crystal & symmetry & system & method & remark & result \\
\hline
antimony triselenide & #62 & +2% biaxial strain in (100), no Poisson relaxation & DFT-LDA & - & hole mass (harmonic mean over directions) 0.412 m_e; energy relative to the unstrained cell 6.434 meV/atom; mean in-plane stress, positive in tension 1.861 GPa \\
β-magnesium pyrophosphate & #12 & +1.6% (001) biaxial strain & DFT (PBEsol) & - & hole mass (harmonic mean over directions) 2.165 m_e; energy relative to the unstrained cell 2.695 meV/atom; mean in-plane stress, positive in tension 2.810 GPa \\
InO6ScZn3 & #160 & - & DFT (PBE) & - & hole mass (harmonic mean over directions) 1.489 m_e \\
CdSeTeZn & #156 & +0.75% (11-20) biaxial strain & DFT-LDA & - & hole mass (harmonic mean over directions) 0.181 m_e; energy relative to the unstrained cell 0.837 meV/atom; mean in-plane stress, positive in tension 0.641 GPa \\
MgZnSe2 & R-3m & - & DFT-LDA & doubtful & hole mass (harmonic mean over directions) 0.534 m_e \\
AlInO4Zn & #160 & - & DFT (PBE) & doubtful & hole mass (harmonic mean over directions) 3.011 m_e \\
BrMg2P & #187 & applied [1-100]–[11-20] shear of +1.5% & DFT (PBE) & doubtful & hole mass (harmonic mean over directions) 0.884 m_e \\
O6Pb2SnTi & #123 & - & r2SCAN meta-GGA & - & hole mass (harmonic mean over directions) 0.515 m_e \\
Ca2O6PbZr & #225 & - & DFT (PBE) & doubtful & hole mass (harmonic mean over directions) 1.272 m_e \\
Al2AsGa2P3 & #6 & at 1.5 gigapascals & DFT (PBE) & - & hole mass (harmonic mean over directions) 0.296 m_e \\
BiS3Sb & - & two-dimensional (2D) nanosheet, +6% equibiaxial in-plane strain & SCAN & - & hole mass (harmonic mean over directions) 1.202 m_e; energy relative to the unstrained cell 55.03 meV/atom; mean in-plane stress, positive in tension 4.970 N/m \\
GaInO6Sc2 & #146 & - & GLLB-SC & doubtful & hole mass (harmonic mean over directions) 2.547 m_e \\
SnBiInTe4 & - & sheet, +0.75% biaxial strain in its plane & DFT (PBE) & - & hole mass (harmonic mean over directions) 0.247 m_e; energy relative to the unstrained cell 0.540 meV/atom; mean in-plane stress, positive in tension 0.658 N/m \\
BaO6PbTi2 & #25 & +1.6% biaxial strain in (010), no Poisson relaxation & DFT (PBE) & doubtful: it relaxed to a cell whose proportions differ from the given one's by over 8% & hole mass (harmonic mean over directions) 1.450 m_e; energy relative to the unstrained cell 2.928 meV/atom; mean in-plane stress, positive in tension 2.314 GPa \\
Li2InGaO4 & C2/m & - & r²SCAN+D3(BJ)-ATM & doubtful & hole mass (harmonic mean over directions) 1.292 m_e \\
AsBi2SbSe3Te3 & - & two-dimensional (2D) nanosheet, -1% equibiaxial in-plane strain & DFT (PBEsol) & doubtful & hole mass (harmonic mean over directions) 0.472 m_e \\